DFT results

Task: estimate the PET-OMat-S (machine-learned potential) result for a $\mathrm{Cd_{Tl}}$ center in CsTlClBr (space group #99) (1-in-8 replacement).
Answer: substitution energy 1.33 eV

Task: estimate the r2SCAN result for Cu substituting for Hg (next to 3 Se and 1 Te) in Hg2SeTe (space group R3m) (1 in 14) (remark: doubtful).
Answer: substitution energy 0.46 eV

Q: What does PBEsol give for a $\mathrm{Sb_{Te}}$ center in rock-salt PbTe (space group #225) (1-in-16 replacement) (remark: doubtful)?
A: The substitution energy is 1.16 eV.

Q: What does PBE+D3(BJ) give for As substituting for Se in pyrite-type ZnSe2 (space group Pa-3) (1 in 16) (remark: doubtful: it includes the strain energy of another functional's geometry)?
A: The substitution energy is 0.79 eV.

Q: What does PBE give for a $\mathrm{Ge_{N}}$ center (site 2 of 4) in YScAl$_4$N$_6$ (space group #8) (1-in-18 replacement) (remark: doubtful: it includes the strain energy of another functional's geometry)?
A: The substitution energy is 6.49 eV.

Task: estimate the r2SCAN result for Pd substituting for Cu in CoCuSi4 (space group R-3m) (1 in 4).
Answer: substitution energy -1.08 eV

Task: estimate the LDA result for a $\mathrm{As_{Ge}}$ center in CaPd$_2$Ge$_2$ (space group #139) (1-in-10 replacement) (remark: doubtful: it includes the strain energy of another functional's geometry).
Answer: substitution energy -0.08 eV

Task: estimate the MACE-MPA-0 (machine-learned potential) result for a $\mathrm{Hg_{Ga}}$ center in GaAlN$_2$ (space group #26) (1-in-8 replacement).
Answer: substitution energy 4.65 eV

Task: estimate the PET-OMat-S (machine-learned potential) result for Sb substituting for Ge (site 2 of 6) in PbSi5Ge6 (space group P3m1) (1 in 18).
Answer: substitution energy 0.69 eV

Task: estimate the PBE result for a $\mathrm{As_{Si}}$ center (next to 3 Mo, 5 Si and 2 W) in W$_2$MoSi$_6$ (space group #12) (1-in-18 replacement).
Answer: substitution energy 1.18 eV

Q: What does WC give for Zr substituting for Fe in FePb2TaO6 (space group Fm-3m) (1 in 4) (remark: doubtful: it includes the strain energy of another functional's geometry)?
A: The substitution energy is -6.28 eV.

Q: What does PET-OMAD-S (machine-learned potential) give for a $\mathrm{Bi_{Sn}}$ center in La$_3$Sn (space group #221) (1-in-8 replacement)?
A: The substitution energy is -0.15 eV.

Task: estimate the rVV10 result for a $\mathrm{Si_{Sb}}$ center in hexagonal Ge$_2$Sb$_2$Te$_5$ (1-in-8 replacement) (remark: doubtful).
Answer: substitution energy 0.64 eV

Q: What does r2SCAN give for a $\mathrm{Al_{Si}}$ center (site 4 of 13) in Ge$_3$Si$_{13}$ (space group #1) (1-in-26 replacement)?
A: The substitution energy is 0.77 eV.

Q: What does PBE give for a $\mathrm{N_{O}}$ center (next to 3 Al and 1 Cu) in AgCuAl$_2$O$_4$ (space group #187) (1-in-16 replacement)?
A: The substitution energy is 4.61 eV.

Task: estimate the LDA result for Bi substituting for Ge in Li2SrGeS4 (space group I-42m) (under +0.8% of biaxial strain in the (001) plane, 1 in 4).
Answer: substitution energy 2.24 eV

Task: estimate the LDA result for a $\mathrm{Se_{S}}$ center in rock-salt PbS (1-in-16 replacement) (remark: doubtful: it includes the strain energy of another functional's geometry).
Answer: substitution energy 0.24 eV

Q: What does PBEsol give for a $\mathrm{Se_{P}}$ center (next to 1 Al and 3 In) in InAl$_2$P$_2$As (space group #156) (1-in-8 replacement)?
A: The substitution energy is 0.40 eV.

Task: estimate the PET-OMat-S (machine-learned potential) result for a $\mathrm{Re_{Cr}}$ center in Rb$_3$Cr$_2$Cl$_9$ (space group #194) (1-in-4 replacement).
Answer: substitution energy 3.00 eV

Task: estimate the PBEsol result for a $\mathrm{Si_{B}}$ center in CuBS$_2$ (space group #122) (1-in-8 replacement).
Answer: substitution energy 1.66 eV

Task: estimate the PBEsol result for Cd substituting for Al (next to 6 Ni) in PtNi2CuAl6 (space group P3m1) (1 in 18) (remark: doubtful).
Answer: substitution energy 1.40 eV

Task: estimate the PBE result for Sc substituting for In in InGaN2 (space group P3m1) (1 in 9).
Answer: substitution energy -3.53 eV

Task: estimate the PBEsol result for a $\mathrm{Sb_{Ge}}$ center in GeSi$_4$C$_5$ (space group #82) (1-in-4 replacement).
Answer: substitution energy 2.53 eV

Q: What does PBEsol give for a $\mathrm{Sb_{Ge}}$ center (10-fold site) in MgAu$_2$TiGe$_2$ (space group #160) (1-in-8 replacement)?
A: The substitution energy is 0.47 eV.